Simulation summary

methylated a-SiO$_2$ (SiOCH model) with 2.8 Si-CH$_3$ and 1.4 OH per nm², reaction O-H* + SiH3Cl → O-SiH3* + HCl, in-plane cell area 1.45 nm² by rev-vdW-DF2//r²SCAN+rVV10 (remark: r2SCAN+rVV10 missed its lab check on barriers; one patch of a glass that a learned potential made; the slab may have a lower form) -> activation energy E$_a$ referenced to the adsorbed state 1.06 eV, transition-state level, with the zero of energy at the separated reactants 0.64 eV
amorphous Si$_3$N$_4$ surface with 4.3 NH$_2$ nm⁻² and 4.3 NH nm⁻², reaction AcOH → OAc* + H* (by O-H scission, opening one of the surface's Si-N bonds; AcOH = acetic acid), in-plane cell area 1.16 nm² by HSE06-D3(BJ)//r²SCAN+rVV10 (remark: r2SCAN+rVV10 missed its lab check on barriers; its edge-sharing tetrahedra may be unusually reactive; one patch of a glass that a learned potential made; the slab has a lower form) -> activation energy E$_a$ referenced to the adsorbed state 0.55 eV, transition-state level, with the zero of energy at the separated reactants -0.50 eV
OH-terminated wz-CoO(0001), 5.7 bridge-bonded OH per nm², a model for cobalt's native oxide, reaction O-H* + SiMe3(NMe2) → O-SiMe3* + HNMe2 (SiMe3(NMe2) = (dimethylamino)trimethylsilane), in-plane cell area 1.40 nm² by HSE06-D3(BJ)//r²SCAN+rVV10 (remark: r2SCAN+rVV10 missed its lab check on barriers; a lower path may exist; the saddle may be that of another motion) -> activation energy E$_a$ referenced to the adsorbed state 1.14 eV, transition-state level, with the zero of energy at the separated reactants 0.34 eV
clean Si(001)-(2×1) under −1.5% biaxial strain, reaction Ge2H6(g) → GeH3* + GeH3* (dissociative adsorption; the two halves go to facing atoms of two dimer rows) at whichever two nearby dimer atoms give the lowest path (bare Si and bare Si), in-plane supercell area 2.29 nm² by r²SCAN+rVV10 (remark: this method missed its lab check on barriers; a state with two lone dangling bonds may have a lower, spin-polarized form) -> E$_a$ (relative to the adsorbed state) 0.62 eV, ΔE‡ measured from the infinitely separated reactants -0.06 eV, activation energy of the reverse reaction 2.10 eV
bare Cu(111), reaction HfCp2Cl2 → Hf(C5H5)Cl2* + C5H5* (HfCp2Cl2 = dichlorobis(cyclopentadienyl)hafnium), 0.88 nm² cell by rev-vdW-DF2//r²SCAN+rVV10 (remark: r2SCAN+rVV10 missed its lab check on barriers; a higher saddle may lie on the way; crowded by its periodic images; the saddle covers only part of the step) -> activation energy E$_a$ referenced to the adsorbed state 1.11 eV, transition-state level, with the zero of energy at the separated reactants 0.36 eV
hydroxylated α-Al$_2$O$_3$(0001) surface (15.3 bridging OH nm⁻²), reaction (O)2Al(OiPr)* + H2O → (O)2Al(OH)* + iPrOH (co-reactant's ligand exchange; following O-H* + AlMe2(OiPr) → O-AlMe(OiPr)* + CH4 and then O-H* + O-AlMe(OiPr)* → (O)2Al(OiPr)* + CH4; the grafted Al is bonded to one Al, two O and one OH of the surface), in-plane supercell area 1.37 nm² by rev-vdW-DF2//r²SCAN+rVV10 (remark: r2SCAN+rVV10 missed its lab check on barriers) -> E$_a$ (relative to the adsorbed state) 0.58 eV, ΔE‡ measured from the infinitely separated reactants -0.13 eV, reverse reaction barrier relative to the adsorbed product state 0.34 eV, energetic span δE, max(E$_j$ − E$_i$) with state j after state i, desorption included 0.84 eV
GaN(0001), with three Cl for every four top Ga atoms, etch step *GaCl + HCl(g) → *GaCl-Cl + H (on 1 N) (HCl splitting its H-Cl bond), at a site where one N atom starts bonded to Ga at 1.93, Ga at 1.94, Ga at 1.95, Ga at 1.98 Å, 1.05 nm² cell by rev-vdW-DF2//r²SCAN+rVV10 (remark: not checked against measurements; a higher saddle may lie on the way; a lower path may exist; the polar slab has an unscreened field; the saddle covers only a later part of the step) -> activation energy E$_a$, referenced to the adsorbed state 2.13 eV, relative energy of the transition state, with the separated reactants as zero 1.95 eV, overall activation barrier (maximum energy increase from any state to a subsequent one) 2.13 eV
Si0.5Ge0.5(100)-(2×1), with one F on each dimer atom, etch step (*Ge)(*Si)SiF2 + HF(g) → (*Si)SiF3 + *GeH (HF breaking the Si-Ge back bond; once the site has reacted with 1 F2), at a site where one Si atom starts bonded to F at 1.59, F at 1.59, Si at 2.34, Ge at 2.38 Å, 1.22 nm² cell by HSE06-D3(BJ)//r²SCAN+rVV10 (remark: r2SCAN+rVV10 missed its lab check on barriers; one random arrangement of the alloy) -> activation energy E$_a$, referenced to the adsorbed state 1.56 eV, relative energy of the transition state, with the separated reactants as zero 1.14 eV, activation energy of the reverse reaction 1.97 eV
amorphous HfO$_2$ with an unpassivated surface, etch step *HfF3 + HF(g) → *HfF3-F + H (on 1 O) (HF splitting its H-F bond; once the site has reacted with 3 HF), 1.19 nm² slab cell by HSE06-D3(BJ)//r²SCAN+rVV10 (remark: not checked against measurements; a higher saddle may lie on the way; a lower path may exist; one patch of a glass that a learned potential made) -> activation energy E$_a$, referenced to the adsorbed state 1.36 eV, relative energy of the transition state, with the separated reactants as zero 0.23 eV
Rh(111) bearing 1.0 terrace F per nm², etch step *RhF2 + *F → RhF3(g) (the Rh is an adatom, and takes F from the terrace), 0.99 nm² slab cell by RPBE//r²SCAN+rVV10 (remark: not checked against measurements; a higher saddle may lie on the way; its electronic state is in doubt; r2SCAN+rVV10's magnetism here may be an artefact) -> E$_a$ 0.41 eV, activation energy of the reverse reaction, measured from the adsorbed products 0.00 eV
W(110) with a (2×1) array of threefold-coordinated O adatoms at a coverage of 0.5 ML, reaction Hf(NEtMe)4 → Hf(NEtMe)3* + NEtMe* (Hf(NEtMe)4 = tetrakis(ethylmethylamido)hafnium), in-plane cell area 1.13 nm² by rev-vdW-DF2//r²SCAN+rVV10 (remark: r2SCAN+rVV10 missed its lab check on barriers; crowded by its periodic images) -> activation energy E$_a$ referenced to the adsorbed state 0.11 eV, transition-state level, with the zero of energy at the separated reactants -2.06 eV
otherwise clean Si(001)-(2×1) with one subsurface C atom directly below the reaction site, reaction Cl* + H* → HCl(g) (recombinative desorption) at neighbouring atoms of two dimers in one row (Si-Cl and Si-H), in-plane supercell area 2.36 nm² by rev-vdW-DF2//r²SCAN+rVV10 (remark: r2SCAN+rVV10 missed its lab check on barriers; a bare dimer is flat rather than buckled in some state; a state with two lone dangling bonds may have a lower, spin-polarized form) -> E$_a$ 2.41 eV, energetic span δE, max(E$_j$ − E$_i$) with state j after state i, desorption included 2.85 eV
clean (111) surface of Ir, reaction Hf(NMe2)4 → Hf(NMe2)3* + NMe2* (dissociative adsorption), in-plane supercell area 1.02 nm² by RPBE//r²SCAN+rVV10 (remark: r2SCAN+rVV10 missed its lab check on barriers; a higher saddle may lie on the way; crowded by its periodic images; the saddle covers only a later part of the step) -> E$_a$ (relative to the adsorbed state) 0.97 eV, ΔE‡ measured from the infinitely separated reactants 0.91 eV, activation energy of the reverse reaction 0.24 eV